Computed values

compound	symmetry	system	method	remark	result
rutile O2V(100) surface	P42/mnm, #136	11.3 Å thick film	DFT-r2SCAN	-	electronic DOS in a window of about ±0.2 eV centered on the Fermi energy 0.328 states/eV per atom; spin polarisation near the Fermi level 100 %; maximum local spin moment 1.061 μB
C2NbTa(110) surface	P4/mmm, #123	8.9 Å thick film	WC	doubtful	electronic DOS in a window of about ±0.2 eV centered on the Fermi energy 0.422 states/eV per atom
CoNiSi2	-	(110) film, about 9 Å thick ({110} on the underlying tetragonal axes), with Fe for the outermost Co	DFT-PBE	-	electronic DOS in a window of about ±0.2 eV centered on the Fermi energy 0.719 states/eV per atom; spin polarisation near the Fermi level -32.32 %; maximum local spin moment 1.360 μB
IrNbSi(001) surface	Pnma, #62	14.5 Å thick film	DFT-PBEsol	-	electronic DOS in a window of about ±0.2 eV centered on the Fermi energy 0.649 states/eV per atom
La3Sc(0001) surface	P63/mmc, #194	11.3 Å thick film	DFT-PBE	-	electronic DOS in a window of about ±0.2 eV centered on the Fermi energy 1.617 states/eV per atom
C3Hf2Zr(001) surface	Immm, #71	19.5 Å thick film	DFT (LDA)	-	electronic DOS in a window of about ±0.2 eV centered on the Fermi energy 0.290 states/eV per atom
Cu3Fe(110) surface	P4/mmm, #123	5.4 Å thick film	DFT-PBE	-	electronic DOS in a window of about ±0.2 eV centered on the Fermi energy 0.731 states/eV per atom; spin polarisation near the Fermi level -53.24 %; maximum local spin moment 2.950 μB
Cu(111) surface	-	10.5 Å thick film	rSCAN	-	electronic DOS in a window of about ±0.2 eV centered on the Fermi energy 0.299 states/eV per atom
GeSb2Te4(10-11) surface	R-3m, #166	3.7 Å thick film	PW91	-	electronic DOS in a window of about ±0.2 eV centered on the Fermi energy 0.501 states/eV per atom
Ge2Si4W3	C2/m, #12	-	DFT-PBEsol	-	electronic DOS in a window of about ±0.2 eV centered on the Fermi energy 0.159 states/eV per atom
B2Nb	-	(11-20)-oriented film, with a thickness of about 9 Å	LDA (VWN)	-	electronic DOS in a window of about ±0.2 eV centered on the Fermi energy 0.316 states/eV per atom
BrCoS	Pmmn, #59	2D sheet, 4-layer	vdW-DF-cx	-	electronic DOS in a window of about ±0.2 eV centered on the Fermi energy 0.283 states/eV per atom
C2MoW(10-10) surface	P-3m1, #164	7.6 Å thick film	DFT-PBE	-	electronic DOS in a window of about ±0.2 eV centered on the Fermi energy 0.381 states/eV per atom
AuInSn2	-	(110) film, about 7 Å thick (on the ordered crystal's own axes), with Cu for the outermost In	WC	doubtful	electronic DOS in a window of about ±0.2 eV centered on the Fermi energy 0.532 states/eV per atom
C54 TiSi2	Fddd	(100) surface, 4.8 Å film	DFT-r2SCAN	-	electronic DOS in a window of about ±0.2 eV centered on the Fermi energy 0.623 states/eV per atom
Mo3WSi8	Immm	(010) surface, 11.7 Å film	r2SCAN+rVV10	-	electronic DOS in a window of about ±0.2 eV centered on the Fermi energy 0.259 states/eV per atom